DFT results

[HSE06] Hf-Ni compound Hf₉Ni₁₁ in I4/m, No. 87, pressurized to 6 GPa: theoretical E_gap = 0.00 eV